Simulation summary

With DFT (PBEsol), we obtain for Ti2TaNbCo12 (I4/mmm) an enthalpy of formation of -0.27 eV per atom. With rev-vdW-DF2, we obtain for Si_As (site 2 of 2) in BiSbAs₂O₈ (Pm) (1 out of 6) a computed largest gap near EF of 2.851 eV and a computed HOMO-LUMO energy gap ΔEHL of 0.000 eV.